DFT results

A neutral vacancy on the zirconium sublattice (13-fold site) in Zr$_{4}$AgZn [P4/mmm] (pure-element reservoirs, 24-atom supercell) was studied in HSE06 (remark: doubtful: it includes the strain energy of another functional's geometry), where its E$_{form}$ equals 2.85 eV.

Within AM05, MgZnSiO4 [Imma] (remark: doubtful: it includes the strain energy of another functional's geometry) is found to have a formation energy of -2.32 eV atom⁻¹.